First-principles data

SrYAuSe3 (No. 63) by r2SCAN+rVV10 -> hydrostatic pressure coefficient of the energy gap 9.5 meV/GPa, calculated dE_g/d ln V -0.52 eV, calculated derivative of the smallest direct gap with respect to ln V -0.52 eV, bulk modulus (K) 55.0 GPa
NaMgPSO3·9H2O (No. 4) by r2SCAN+rVV10 -> hydrostatic pressure coefficient of the energy gap 155 meV/GPa, calculated dE_g/d ln V -5.35 eV, calculated derivative of the smallest direct gap with respect to ln V -5.36 eV, bulk modulus (K) 34.6 GPa